Calculated properties

MS0 run on Ag2Al in Pmmn, -1.5% biaxial strain in the (001) plane finished: density of states within about 0.2 eV of the Fermi energy = 0.308 states/eV per atom
DFT-LDA run on Ge1 Mn1 N2 in P63/mmc finished: density of states within about 0.2 eV of the Fermi energy = 0.472 states/eV per atom, near-EF spin polarization = 0.63 %, maximum site-projected spin moment = 2.108 μ_B [experiment: Ge1 Mn1 N2 (phase not stated): ordered moment = 4.8 μB (for Mn, 4.2 K)]